Calculated properties

Crystal & System & Functional & Remark & Result \\
\hline
H interstitial near where Al$_{2}$O$_{3}$ meets the (0001) face of Al$_{0.25}$Ga$_{0.75}$N & 1.4 Å into the amorphous Al2O3 from interface 1, the Ga face, (0001), of Al0.25Ga0.75N against Al2O3, bonded to 1 H at charge +1, bonded to 1 Al + 1 Ga at charge -1 & hybrid DFT (HSE06) & one site in one model; its depth differs with its charge & total spin magnetisation in charge state -1 0.00 μ_B; closest-neighbor bond length of the H atom, to Ga, charge state -1 1.655 Å; intrinsic atomic orbital charge, H atom, q = -1 -0.26 e \\
model 2 of the a-SiO$_{2}$/a-InGaZnO$_{4}$ interface with a nearby O vacancy and added N & 1.7 angstroms inside the SiO$_{2}$ (amorphous) from interface 1 & hybrid DFT (HSE06) & one site in one model & total spin magnetisation in charge state 0 1 μ_B; closest-neighbor bond length of the N atom, to Si, charge state 0 1.71 Å; intrinsic atomic orbital charge, N atom, q = 0 -0.79 e; highest Hirshfeld atomic spin density, on N, q = 0 0.76 μ_B \\
O vacancy with added H near the interface of Al2O3 on GaN(0001) & Al$_{2}$O$_{3}$/GaN interface #1 (Ga-polar, (0001)), 0.8 Å on the amorphous Al$_{2}$O$_{3}$ side & hybrid DFT (HSE06) & one site in one model; the passivant doesn't stay bonded at the defect; its depth differs with its charge & total spin magnetisation in charge state +3 0.00 μ_B; closest-neighbor bond length of the H atom, to O, charge state +3 0.968 Å; intrinsic atomic orbital charge, H atom, q = +3 0.41 e \\
SiO$_{2}$/Si$_{0.5}$Ge$_{0.5}$(001) interface with the Si$_{0.5}$Ge$_{0.5}$ strained to Si & Si dangling bond (backed by two Si and one Ge, a centre of the Pb family) near the interface, 0.9 Å from interface 1 on the Si$_{0.5}$Ge$_{0.5}$ side & hybrid DFT (HSE06) & one site in one model & total spin magnetisation in charge state 0 1 μ_B; Si–Si bond length, the shortest bond of the Si atom, in charge state 0 2.295 Å; intrinsic atomic orbital charge, Si atom, q = 0 -0.06 e; highest Hirshfeld atomic spin density, on Si, q = 0 0.56 μ_B \\
a Ga dangling bond (backed by three N) with Si in place of the Ga near the interface of SiO2 on the polar faces of Al0.25Ga0.75N & 0.6 Å into the Al0.25Ga0.75N from interface 1, the metal face, (0001), of Al0.25Ga0.75N against SiO2 & hybrid DFT (HSE06) & one site in one model; the defect moves or rebonds away from this site & total spin magnetisation in charge state -1 1 μ_B; closest-neighbor bond length of the Si atom, to N, charge state -1 1.71 Å; intrinsic atomic orbital charge, Si atom, q = -1 1.10 e; highest Hirshfeld atomic spin density, on Si, q = -1 0.58 μ_B \\
oxygen-vacancy–nitrogen complex near the interface of an amorphous HfO$_{2}$ film on amorphous InGa$_{3}$Zn$_{2}$O$_{8}$ & 0.1 angstroms inside the HfO$_{2}$ (amorphous) from interface 2 & hybrid DFT (HSE06) & one site in one model & total spin magnetisation in charge state 0 1 μ_B; closest-neighbor bond length of the N atom, to Zn, charge state 0 1.995 Å; intrinsic atomic orbital charge, N atom, q = 0 -0.85 e; highest Hirshfeld atomic spin density, on N, q = 0 0.75 μ_B \\
interstitial O near the interface of amorphous Al2O3 on amorphous InGa3Zn2O8 & 2.9 Å into the amorphous Al2O3 from interface 2, bonded to 4 Al at charge +2, bonded to 3 Al at charge -2 & hybrid DFT (HSE06) & one site in one model & total spin magnetisation in charge state -2 0.00 μ_B; closest-neighbor bond length of the O atom, to Al, charge state -2 1.749 Å; intrinsic atomic orbital charge, O atom, q = -2 -0.92 e \\
oxygen-vacancy–nitrogen complex near the interface of an amorphous Al$_{2}$O$_{3}$ film on amorphous In$_{3}$GaZn$_{2}$O$_{8}$ & 0.4 angstroms inside the Al$_{2}$O$_{3}$ (amorphous) from interface 2 & hybrid DFT (HSE06) & one site in one model & total spin magnetisation in charge state -1 0.00 μ_B; closest-neighbor bond length of the N atom, to Al, charge state -1 1.806 Å; intrinsic atomic orbital charge, N atom, q = -1 -1.07 e \\
Mo-Se vacancy pair on neighboring sites in free-standing single-layer 2H-MoSe$_{2}$ & - & hybrid DFT (HSE06) & the spin is unsure; may be a broken-symmetry spin state; such sites, shapes and spins missed their lab check & M$_{tot}$ (spin only, q = 0) 0.0 μ_B \\
free-standing 2H-MoTe$_{2}$ monolayer with Y at the Mo site & - & hybrid DFT (HSE06) & such sites, shapes and spins missed their lab check & M$_{tot}$ (spin only, q = +1) 2 μ_B; nearest-neighbor distance of the Y atom (to Te) in the +1 charge state 2.93 Å; Bader (QTAIM) charge of the Y atom, q = +1 1.66 e; nearest-neighbor distance of the Y atom (to Te) in the 0 charge state 2.94 Å; Bader (QTAIM) charge of the Y atom, q = 0 1.66 e; nearest-neighbor distance of the Y atom (to Te) in the -1 charge state 2.93 Å \\
V_O near the interfaces of SiO$_{2}$ on the two polar faces of 4H-SiC & 3.8 Å deep in a-SiO$_{2}$ on C-face 4H-SiC (000$\bar{1}$), interface 2, 2 Si neighbours & hybrid DFT (HSE06) & one site in one model & total spin magnetisation in charge state +2 0.00 μ_B; R$_{min}$(Si-Si) across the vacancy (charge +2) 5.78 Å \\
Pt adatom on freestanding monolayer 1T-HfS$_{2}$ & - & hybrid DFT (HSE06) & such sites, shapes and spins missed their lab check & M$_{tot}$ (spin only, q = +2) 0.0 μ_B; nearest-neighbor distance of the Pt atom (to S) in the +2 charge state 2.12 Å; Pt height above the top atomic layer in charge state +2 0.40 Å; Bader (QTAIM) charge of the Pt atom, q = +2 -0.06 e; M$_{tot}$ (spin only, q = +1) 1 μ_B; nearest-neighbor distance of the Pt atom (to S) in the +1 charge state 2.26 Å \\
interstitial H at the interfaces of SiO$_{2}$ on both polar surfaces of GaN & amorphous SiO$_{2}$ side of interface 2, 3.4 Å in, GaN N face (000$\bar{1}$), bonds to 1 O when q = +1, to 1 Ga when q = -1 & hybrid DFT (HSE06) & one site in one model & total spin magnetisation in charge state -1 0.00 μ_B; closest-neighbor bond length of the H atom, to Ga, charge state -1 1.538 Å; intrinsic atomic orbital charge, H atom, q = -1 -0.17 e \\
free-standing 2H-WS$_{2}$ monolayer with I at the S site & - & hybrid DFT (HSE06) & such sites, shapes and spins missed their lab check & M$_{tot}$ (spin only, q = +1) 0.0 μ_B; nearest-neighbor distance of the I atom (to W) in the +1 charge state 2.75 Å; Bader (QTAIM) charge of the I atom, q = +1 -0.15 e; M$_{tot}$ (spin only, q = 0) 1 μ_B; nearest-neighbor distance of the I atom (to W) in the 0 charge state 2.80 Å; Bader (QTAIM) charge of the I atom, q = 0 -0.23 e \\
O_i point defect near the interface of a-Al$_{2}$O$_{3}$ on a-InGaZnO$_{4}$ & 5.3 Å into the amorphous InGaZnO4 from interface 2, bonded to 1 Ga + 1 O + 1 Zn at charge +2, bonded to 1 Ga + 2 In at charge -2 & hybrid DFT (HSE06) & one site in one model & total spin magnetisation in charge state 0 0.00 μ_B; O–O bond length, the shortest bond of the O atom, in charge state 0 1.446 Å; intrinsic atomic orbital charge, O atom, q = 0 -0.45 e \\
Al on Ga's site in free-standing monolayer GaS & - & hybrid DFT (HSE06) & such sites, shapes and spins missed their lab check & M$_{tot}$ (spin only, q = +2) 0.0 μ_B; nearest-neighbor distance of the Al atom (to S) in the +2 charge state 2.17 Å; Bader (QTAIM) charge of the Al atom, q = +2 2.28 e; M$_{tot}$ (spin only, q = +1) 1 μ_B; nearest-neighbor distance of the Al atom (to S) in the +1 charge state 2.24 Å; Bader (QTAIM) charge of the Al atom, q = +1 2.07 e \\